| compound | space group | system | theory | remark | result |
|---|---|---|---|---|---|
| Lu3AlO | Pm-3m | - | r²SCAN | - | density of states within about 0.2 eV of the Fermi level 0.627 states/eV per atom; shear modulus (Hill average) 54.28 GPa; Young's modulus (Hill average) 137.3 GPa; elastic constant C11 173.0 GPa; elastic constant C12 59.16 GPa; elastic constant C44 52.60 GPa |
| Zn3Sn2Se5 | I4/mmm | - | r²SCAN | - | density of states within about 0.2 eV of the Fermi level 0.188 states/eV per atom |
| Zr3W2 | I4/mmm | -0.8% strain applied along the [001] axis | PBEsol | - | density of states within about 0.2 eV of the Fermi level 1.484 states/eV per atom; energy relative to the unstrained cell 0.505 meV/atom; uniaxial stress, positive in tension -0.784 GPa |
| SnTe (tin telluride) | P63/mmc | NiAs-type before relaxation | OFR2 | - | density of states within about 0.2 eV of the Fermi level 0.161 states/eV per atom; mean Fermi velocity 5.542 10⁵ m/s |
| Sc4BiTe3 | Pmmm | - | HSE06 | - | density of states within about 0.2 eV of the Fermi level 0.491 states/eV per atom |
| Pt8Ge | I4/mmm | in the unit cell of Ru8Ge | OFR2 | - | density of states within about 0.2 eV of the Fermi level 0.874 states/eV per atom |
| Mn2Ni3 | R-3m | - | SOGGA11 | doubtful: the run may have ended in a false, metastable or unconverged electronic or spin state | density of states within about 0.2 eV of the Fermi level 1.917 states/eV per atom; largest spin moment on one atom 0.000 μB |
| AlB2 (aluminum diboride) | P6/mmm | +1% strain applied along the [1-100] axis | HSE12 | - | density of states within about 0.2 eV of the Fermi level 0.101 states/eV per atom; energy relative to the unstrained cell 1.540 meV/atom; uniaxial stress, positive in tension 6.062 GPa |